First-principles data

[r2SCAN meta-GGA] WRe6B3 [P63mc]: bulk modulus = 378 GPa
[r2SCAN meta-GGA] scheelite-type LuAsO4: bulk modulus = 170 GPa
[r2SCAN meta-GGA] Li2NbReAl2 [P4/nmm, #129], spin-paired calculation: bulk modulus = 37 GPa
[r2SCAN+rVV10] Cs3CuPb2Ge2 [Pmmn, #59]: bulk modulus = 17 GPa
[r2SCAN+rVV10] K2NaGaAs2 [Ibam]: bulk modulus = 26 GPa
[r2SCAN+rVV10] BaAg2Te2 [Pnma, #62]: bulk modulus = 46 GPa
[r2SCAN meta-GGA] GdCo3B2 [P6/mmm]: bulk modulus = 209 GPa
[r2SCAN+rVV10] KCrTe2 [P-3m1, #164]: bulk modulus = 38 GPa
[DFT (PBE)] Gd2O2Se [P-3m1]: bulk modulus = 103 GPa
[r2SCAN+rVV10] ordered Na2.5Li0.5Sb [P4/nmm, #129]: bulk modulus = 26 GPa
[r2SCAN meta-GGA] NaB3O5 [P1]: bulk modulus = 55 GPa
[r2SCAN meta-GGA] CsYZnTe3 [Cmcm, #63]: bulk modulus = 20 GPa
[r2SCAN meta-GGA] Cs2PbHgF6 [Fm-3m, #225]: bulk modulus = 15 GPa
[r2SCAN meta-GGA] YCuIn [P-62m], no spin: bulk modulus = 83 GPa
[r2SCAN meta-GGA] CrSiP2N6 [C2/c, #15]: bulk modulus = 262 GPa
[r2SCAN+rVV10] ordered TiSn0.5Ge0.5O3 [R3, #146]: bulk modulus = 48 GPa
[r2SCAN meta-GGA] LiCoBe4 [F-43m, #216], spin-paired calculation: bulk modulus = 118 GPa
[r2SCAN meta-GGA] CoFeO2(OH)2 [Pm, #6]: bulk modulus = 154 GPa
[r2SCAN meta-GGA] Lu3InS6 [Fdd2, #43]: bulk modulus = 53 GPa
[r2SCAN meta-GGA] La2SiB7 [Cmmm, #65]: bulk modulus = 153 GPa
[r2SCAN meta-GGA] NaCoP [P4/nmm, #129]: bulk modulus = 62 GPa
[r2SCAN meta-GGA] BaZnPb [P63/mmc, #194]: bulk modulus = 34 GPa
[r2SCAN+rVV10] Sc2GeF8 [P4/nmm, #129]: bulk modulus = 27 GPa
[r2SCAN meta-GGA] LiTi3C2 [P63/mmc, #194]: bulk modulus = 86 GPa
[r2SCAN+rVV10] Tl5ScO4 [P2/c, #13]: bulk modulus = 22 GPa
[r2SCAN+rVV10] Ra2CdAs2 [Cmc21, #36]: bulk modulus = 37 GPa
[r2SCAN meta-GGA] CaGdZn2Ge2 [P-3m1]: bulk modulus = 68 GPa
[r2SCAN+rVV10] TlB3O5 [P212121, #19]: bulk modulus = 34 GPa
[r2SCAN meta-GGA] CdCrF6 [R-3]: bulk modulus = 24 GPa
[r2SCAN meta-GGA] GdOs3B2 [P6/mmm, #191]: bulk modulus = 270 GPa
[r2SCAN meta-GGA] LiCaN [Pnma]: bulk modulus = 75 GPa
[r2SCAN+rVV10] Cu2OCl2 [Fddd]: bulk modulus = 46 GPa